{"compound": "Fe2ZrIn", "space_group": "Pmma", "method": "r2SCAN + SOC", "orbital moments (spins along c, Zr) [μB]": -0.014, "orbital moments (spins along b, Zr) [μB]": -0.026}
{"compound": "V4Mn3Ni", "space_group": "Pmmm", "method": "r2SCAN + SOC", "orbital moments (spins along b, Ni) [μB]": 0.011}
{"compound": "FeCo5Pt12", "space_group": "Cmmm", "method": "r2SCAN + SOC", "orbital moments (spins along b, Fe) [μB]": 0.064, "orbital moments (spins along c, Fe) [μB]": 0.058}
{"compound": "Fe5RhPd4", "space_group": "P4/mmm", "method": "r2SCAN + SOC", "orbital moments (spins along c, Rh) [μB]": 0.061, "orbital moments (spins along a, Rh) [μB]": 0.054}